Calculated properties

Calculations on the process MoO3(g) + e⁻ → MoO2(g) + O⁺(g) + 2e⁻ with r²SCAN-D4//ωB97X-D3(BJ) (remark: not checked against measurements) yield a thermodynamic threshold (T = 0 K) of 19.76 eV.
With PBE0-D3(BJ)//ωB97X-D3(BJ), we obtain for the gas-phase dissociative ionization e⁻ + SiH(OMe)3 → Si(OMe)3 + H⁺ + 2 e⁻ (remark: not checked against measurements) a thermodynamic threshold (T = 0 K) of 17.55 eV.
With ωB97M-V//ωB97X-D3(BJ), we obtain for the gas-phase ion-pair formation e⁻ + GaMe2(iBu) → GaMe2⁻ + iBu⁺ (rearranged) + e⁻ (remark: not checked against measurements) a thermodynamic threshold (T = 0 K) of 8.48 eV.
With B2GP-PLYP-D3(BJ)//ωB97X-D3(BJ), we obtain for the process e⁻ + Mo(CO)5(PF3) → Mo(CO)5⁻ + PF3 (DEA, gas phase) (remark: not checked against measurements) a thermodynamic threshold (T = 0 K) of -0.18 eV.
Calculations on the gas-phase dissociative electron attachment e⁻ + GaH2(OiPr) → GaH2 + OiPr⁻ with B2GP-PLYP-D3(BJ)//ωB97X-D3(BJ) (remark: not checked against measurements) yield a thermodynamic threshold (T = 0 K) of 2.41 eV.
With ωB97M-V//ωB97X-D3(BJ), we obtain for the gas-phase dissociative ionization e⁻ + Ru(CO)4(thf) → Ru(CO)4 + THF⁺ + 2 e⁻ (thf: tetrahydrofuran) (remark: not checked against measurements) a thermodynamic threshold (T = 0 K) of 9.88 eV.
With B2GP-PLYP-D3(BJ)//ωB97X-D3(BJ), we obtain for the gas-phase ion-pair dissociation e⁻ + ReI4 → ReI3⁺ + I⁻ + e⁻ (remark: not checked against measurements) a thermodynamic threshold (T = 0 K) of 7.02 eV.
With B2GP-PLYP-D3(BJ)//ωB97X-D3(BJ), we obtain for the gas-phase dissociative electron attachment e⁻ + BMe2(SMe) → BMe2 + SMe⁻ (remark: not checked against measurements) a thermodynamic threshold (T = 0 K) of 2.76 eV.